Computed values

r2SCAN, from the optical spectrum run on Ti4AlSiC2 in P-6m2 finished: plasma frequency of the Drude term = 3.63 eV
r2SCAN, from the optical spectrum run on Sc2Zr2N2S3 in R-3m finished: plasma frequency of the Drude term = 2.01 eV
r2SCAN+rVV10, from the optical spectrum run on Au2TlP2 in Cmcm finished: plasma frequency of the Drude term = 4.24 eV
r2SCAN, from the optical spectrum run on MgCd5Zn2 in Amm2 finished: plasma frequency of the Drude term = 6.81 eV
r2SCAN+rVV10, from the optical spectrum run on TlTe in Pm-3m finished: plasma frequency of the Drude term = 6.08 eV
r2SCAN, from the optical spectrum run on K2BaMgPt in P4/nmm finished: plasma frequency of the Drude term = 2.94 eV
PBEsol, from the optical spectrum run on BaCd2In2 in I4/mmm, wavelength: 300, thickness: 10 finished: plasma frequency of the Drude term = 5.42 eV
r2SCAN, from the optical spectrum run on Y5In3 in P63/mcm, wavelength: 633, thickness: 10 finished: plasma frequency of the Drude term = 1.63 eV
r2SCAN, from the optical spectrum run on SrAu5 in P6/mmm finished: plasma frequency of the Drude term = 6.25 eV
PBEsol, from the optical spectrum run on Ca4Pt3 in P4/mmm, wavelength: 633, thickness: 10 finished: plasma frequency of the Drude term = 2.73 eV
r2SCAN+rVV10, from the optical spectrum run on Ta2BS2 in P-3m1 finished: plasma frequency of the Drude term = 4.22 eV
r2SCAN, from the optical spectrum run on NaHg2 in P6/mmm finished: plasma frequency of the Drude term = 6.49 eV
r2SCAN+rVV10, from the optical spectrum run on hexagonal TiB2 finished: plasma frequency of the Drude term = 3.74 eV
r2SCAN+rVV10, from the optical spectrum run on RaAc2Te3S3 in P21/m finished: plasma frequency of the Drude term = 4.98 eV
r2SCAN, from the optical spectrum run on CaPdBN in P4/nmm finished: plasma frequency of the Drude term = 1.61 eV
r2SCAN, from the optical spectrum run on MgRh4Ir4 in I4/mmm finished: plasma frequency of the Drude term = 3.62 eV